Simulation summary

Q: What does TASK on r2SCAN geometries give for molybdenum-doped SnO₂ (space group P42/mnm) with 6.25% of the tin substituted (1.7×10²¹ dopant atoms/cm³) (periodic neutral impurities, r2SCAN lattice of the undoped host, spin-orbit coupling neglected) (remark: not checked against measurements)?
A: The calculated mean energy of the second-lowest majority-spin Mo d level in the gap (above the valence band edge) is 2.47 eV, the calculated bottom of the second-lowest majority-spin Mo d level in the gap (above the valence band edge) is 2.44 eV, the calculated top of the second-lowest majority-spin Mo d level in the gap (above the valence band edge) is 2.52 eV, the filling of the second-lowest majority-spin Mo d level in the gap is 100 % and the share on Mo of the second-lowest majority-spin Mo d level in the gap is 72 %.